r2SCAN+rVV10 run on C11H15Cl2NO6 in P-1 finished: C 2p electron count per atom (filled states) = 2.5, band center ε_2p − E_VBM of occupied C states = -5.94 eV, H 1s electron count per atom (filled states) = 0.6, band center ε_1s − E_VBM of occupied H states = -5.90 eV, O 2p electron count per atom (filled states) = 4.5, band center ε_2p − E_VBM of occupied O states = -4.23 eV
r2SCAN+rVV10 run on orthorhombic C3H7NO7Zn in P212121 finished: N 2p electron count per atom (filled states) = 3.6, band center ε_2p − E_VBM of occupied N states = -7.85 eV, H 1s electron count per atom (filled states) = 0.6, band center ε_1s − E_VBM of occupied H states = -6.47 eV, Zn 3d electron count per atom (filled states) = 10, band center ε_3d − E_VBM of occupied Zn states = -3.82 eV
DFT (r2SCAN) run on orthorhombic Ba2PdGa5 in Cmcm finished: Ba 5p electron count per atom (filled states) = 5.9, centroid of the occupied Ba 5p PDOS (E_F = 0) = -13.46 eV, Pd 4d electron count per atom (filled states) = 9.5, centroid of the occupied Pd 4d PDOS (E_F = 0) = -2.72 eV, Ga 4s electron count per atom (filled states) = 1.3, centroid of the occupied Ga 4s PDOS (E_F = 0) = -5.90 eV
DFT (r2SCAN) run on monoclinic Sc4Zr2N3S3 in C2/c finished: S 3p electron count per atom (filled states) = 4.7, centroid of the occupied S 3p PDOS (E_F = 0) = -4.83 eV
DFT (r2SCAN) run on monoclinic HfZr2Pd4As4 in Pm finished: Hf 5d electron count per atom (filled states) = 3.0, centroid of the occupied Hf 5d PDOS (E_F = 0) = -3.20 eV, Zr 4d electron count per atom (filled states) = 3.0, centroid of the occupied Zr 4d PDOS (E_F = 0) = -2.97 eV, Pd 4d electron count per atom (filled states) = 9.2, centroid of the occupied Pd 4d PDOS (E_F = 0) = -3.72 eV
r2SCAN+U+rVV10 run on trigonal Tl3CuMn2Cl8 in P-3m1 finished: Tl 6s electron count per atom (filled states) = 2.0, band center ε_6s − E_VBM of occupied Tl states = -5.05 eV, Tl 6p electron count per atom (filled states) = 0.7, Cu 3d electron count per atom (filled states) = 9.9, band center ε_3d − E_VBM of occupied Cu states = -0.58 eV, Mn 3d electron count per atom (filled states) = 5.2
DFT (r2SCAN) run on rhombohedral Nd2Fe15Co2 in R-3m finished: Nd 5d electron count per atom (filled states) = 2.6, centroid of the occupied Nd 5d PDOS (E_F = 0) = -2.35 eV, Fe 3d electron count per atom (filled states) = 6.7, centroid of the occupied Fe 3d PDOS (E_F = 0) = -2.58 eV, Co 3d electron count per atom (filled states) = 7.7, centroid of the occupied Co 3d PDOS (E_F = 0) = -2.69 eV
DFT (r2SCAN) run on trigonal Sr3ZnTa2O9 in P-3m1 finished: Zn 3d electron count per atom (filled states) = 9.9, band center ε_3d − E_VBM of occupied Zn states = -3.60 eV, Ta 5d electron count per atom (filled states) = 2.4, band center ε_5d − E_VBM of occupied Ta states = -3.73 eV, O 2p electron count per atom (filled states) = 5.1, band center ε_2p − E_VBM of occupied O states = -2.22 eV